{"compound": "Sc2GaAlO6", "space_group": "Cm, no. 8", "system": "fixed In2GaAlO6 cell", "method": "DFT (LDA)", "mean distance to the nearest neighbour [Å]": 1.917, "mean distance from the Sc site to its first shell of neighbours [Å]": 2.128}
{"compound": "Zr2TiVSi4", "space_group": "Pmm2, no. 25", "system": "under an applied pressure of 9 GPa", "method": "DFT (r2SCAN)", "longest distance from V to its first shell of neighbours [Å]": 2.512, "change in volume [%]": -5.901}
{"compound": "TiSiO4", "space_group": "Cmmm", "system": "on the lattice of SnSiO4", "method": "GW (G₀W₀@LDA)", "theoretical band gap [eV]": 2.6}
{"compound": "LaIn3", "space_group": "Pm-3m", "method": "PW91", "bulk modulus [GPa]": 47}